Calculated properties

When a (100) film of Ti2BC (about 9 Å thick (on the ordered crystal's own axes), with Zr for the outermost Ti) is calculated with r2SCAN, the D(E) averaged from about 0.2 eV below to about 0.2 eV above EF is 0.358 states/eV per atom.
We ran PBE on the (11-20) surface plane of ZnSiAsSb (No. 160) (6.1 Å thin film) and found that its D(E) averaged from about 0.2 eV below to about 0.2 eV above EF is 0.480 states/eV per atom.
When the (010) surface plane of CoNiSi2 (No. 31) (5.1 Å thin film) is calculated with r2SCAN, the D(E) averaged from about 0.2 eV below to about 0.2 eV above EF is 0.850 states/eV per atom.
We ran PBE on Ti3CN2 (P-3m1) and found that its D(E) averaged from about 0.2 eV below to about 0.2 eV above EF is 0.391 states/eV per atom, its Voigt–Reuss–Hill shear modulus is 192.1 GPa, its Young's modulus (Voigt–Reuss–Hill average) is 464.6 GPa, its elastic tensor component C11 is 519.0 GPa, its elastic tensor component C12 is 134.4 GPa and its elastic tensor component C13 is 147.3 GPa.
When a (001) film of Sr2CuO4 (roughly 12 angstroms thick, using the ordered phase's crystallographic axes) is calculated with PBEsol (remark: doubtful), the D(E) averaged from about 0.2 eV below to about 0.2 eV above EF is 0.665 states/eV per atom.
When Au3Cd2 (C2/m) is calculated with PBE+D3, the D(E) averaged from about 0.2 eV below to about 0.2 eV above EF is 0.267 states/eV per atom.
When a (001) film of Pt2Ni3Cu (about 12 Å thick ({101} on the underlying tetragonal axes), with Pd for the outermost Ni) is calculated with PBEsol (remark: doubtful), the D(E) averaged from about 0.2 eV below to about 0.2 eV above EF is 1.453 states/eV per atom.
We ran PBE on a (111) film of TiH2 (about 10 Å thick) and found that its D(E) averaged from about 0.2 eV below to about 0.2 eV above EF is 0.745 states/eV per atom.
When the (110) surface plane of CuAu-type MgIn (9.3 Å thin film) is calculated with PW91, the D(E) averaged from about 0.2 eV below to about 0.2 eV above EF is 0.457 states/eV per atom.
We ran PBE+D3(BJ) on the (110) surface of fcc Ca (Fm-3m) (5.9 Å film) and found that its D(E) averaged from about 0.2 eV below to about 0.2 eV above EF is 1.603 states/eV per atom.
When the (100) surface plane of Mg4PdZn (No. 12) (5.1 Å thin film) is calculated with PBE, the D(E) averaged from about 0.2 eV below to about 0.2 eV above EF is 0.500 states/eV per atom.
When RhCo (No. 12) is calculated with r2SCAN, the D(E) averaged from about 0.2 eV below to about 0.2 eV above EF is 0.821 states/eV per atom, the average band velocity magnitude at EF is 3.632 10⁵ m/s, the DOS spin polarization near EF is -49.27 % and the maximum atom-resolved spin moment is 2.137 μB.
When a (101) film of Hf2Si (dihafnium silicide) (about 10 Å thick, with germanium in place of the outermost silicon) is calculated with LDA, the D(E) averaged from about 0.2 eV below to about 0.2 eV above EF is 0.635 states/eV per atom.
We ran PBEsol on the (010) surface of Ba3Al2Si2 (Immm) (10.0 Å film) and found that its D(E) averaged from about 0.2 eV below to about 0.2 eV above EF is 0.704 states/eV per atom.
We ran PBE on the (001) surface of Zr2Ag (I4/mmm) (11.9 Å film) and found that its D(E) averaged from about 0.2 eV below to about 0.2 eV above EF is 1.294 states/eV per atom.
When the (11-20) surface plane of rhombohedral elemental bismuth (9.1 Å thin film) is calculated with PBEsol (remark: doubtful), the D(E) averaged from about 0.2 eV below to about 0.2 eV above EF is 0.259 states/eV per atom.